Computed values

compound	symmetry	system	functional	remark	result	expt.
AlBN2	C2/m, monoclinic	at 4.5 gigapascals	rev-vdW-DF2	-	maximum distance from N to its first-shell neighbors 1.545 Å; volume change -11.00 %	-
BaPbH6	R-3m	at 16 GPa	PBE	-	mean atomic volume 10.5 Å³ per atom	-
Mn2Co3Pt3	P-4m2, tetragonal	-	MACE-MPA-0 (machine-learned potential)	-	incompressibility 203 GPa	-
Na2TaNbO6	R3	+2% biaxial strain in the (0001) plane	PBE	-	unit-cell parameter a 5.484 Å; lattice parameter c 15.71 Å; crystal density 5.063 g/cm³; average nearest-neighbor distance 2.021 Å; shortest Nb–neighbor distance in the first coordination shell 1.917 Å; maximum distance from Nb to its first-shell neighbors 2.155 Å	-
ZrTi2O6	C2	-	PBEsol	-	ΔH_f -3.09 eV atom⁻¹	-
HfTiS4	P21/m	-	PET-OMat-S (machine-learned potential)	without LO-TO splitting	highest phonon wavenumber at q = 0 (without LO–TO splitting) 347 cm⁻¹	-
zincblende zinc sulfide	-	-0.8% axial strain in the [110] direction	GW (G0W0 from PBE)	-	calculated band gap E_g 3.09 eV	unstrained ZnS (cubic, F-43m): band gap = 3.8 eV (single crystal)
Zr4SSe6Te	P3m1, trigonal	biaxial ε_∥ = -0.5%, (0001) plane	PBE+D3(BJ)	-	density of electronic states g(E) within roughly 0.4 eV on either side of the Fermi level 0.184 states/eV per atom; strain energy E_s 0.451 meV/atom; average in-plane stress (tensile positive) -0.627 GPa	-
V2SSe2	P-3m1	at 4 GPa	PBE+D3(BJ)	-	net magnetization 0.00 μB/atom	-
Al2PAs	P-4m2, tetragonal	biaxial ε_∥ = +2.4%, (001) plane	GW (G0W0 from PBE)	-	calculated band gap E_g 1.86 eV	-
V3InN4	Pm-3m, cubic	-	PBE	not the ground state	ΔH_f -0.32 eV atom⁻¹	-
Fe2CoPd2	I4mm, tetragonal	-	r²SCAN	-	net magnetization 1.78 μB/atom	-